Calculated properties

[HSE06 (relaxed in HSE06) + transition-state theory with r2SCAN prefactors] an O vacancy in amorphous InGaZnO4, 168-atom sample no. 4 (remark: a learned potential made the glass; not checked against measurements): activation energy of the defect's diffusivity (charge +2, 100 to 400 °C) = 1.50 eV, log10 of the diffusivity's Arrhenius prefactor in cm²/s (charge +2, 100 to 400 °C) = -1.0